First-principles data

Compound; System; Functional; Remark; Result
amorphous HfO2; reaction Hf-O + H2S → Hf-SH + H-O of one molecule with one Hf-O bond, at one 2.12 Å bond picked for a low transition state, with the attacked Hf bonded to 7 O, and the leaving O to 3 Hf at angles of 103° and 141° to the bond, with the molecule beside it, before it reacts; r2SCAN+rVV10; "a learned potential made the glass; other bonds change too"; "Bader charge on Hf at the site of attack 2.59 e; Bader charge of the leaving oxygen -1.34 e; Bader charge of the sulfur from the molecule -0.38 e; Bader effective charge of the H atom that undergoes transfer 0.19 e"
amorphous Hf2Si2O5N2; reaction Hf-N + HCl → Hf-Cl + H-N of one molecule with one Hf-N bond, at one 2.12 Å bond picked for a low transition state, with the attacked Hf bonded to 3 O and 2 N, and the leaving N to 1 Si and 2 Hf at angles of 99° and 135° to the bond, at the transition state; r2SCAN+rVV10; "a learned potential made the glass; the attacked bond doesn't fully break"; "Bader charge on Hf at the site of attack 2.54 e; Bader charge of the leaving nitrogen -1.89 e; Bader charge of the chlorine from the molecule -0.50 e; Bader effective charge of the H atom that undergoes transfer 0.36 e"